1. gaseous Co(NH2)(iPr-amd), name: amido(N,N'-diisopropylacetamidinato)cobalt: binary-encounter-Bethe (BEB) theory on Hartree-Fock orbitals with an ωB97M-V threshold (remark: not checked against measurements; its ionization threshold is unsure) total electron-impact ionization cross section at the peak 29.2 Å², electron impact energy at maximum σ_ion 82 eV